First-principles data

## copper (Fm-3m), I atom adsorption on the (111) surface, unreconstructed, with the B step (close-packed, with a triangular microfacet), on the vicinal (332) surface with terraces 11.7 Å wide, one I per 7.6 Å of step
r2SCAN+rVV10 on rescaled PBEsol geometries results
remark: this method missed its lab check
energy gain on moving from the preferred terrace site to the preferred step site (positive if more stable at the step): 0.21 eV
change in step formation energy per unit length when I moves from a terrace site to a step site: -27 meV/Å
log10 of the step-to-terrace site occupancy ratio (most stable site of each, dilute Boltzmann estimate at 25 °C): 3.5
log10 of the step-to-terrace site occupancy ratio (most stable site of each, dilute Boltzmann estimate at 200 °C): 2.2
log10 of the step-to-terrace site occupancy ratio (most stable site of each, dilute Boltzmann estimate at 400 °C): 1.5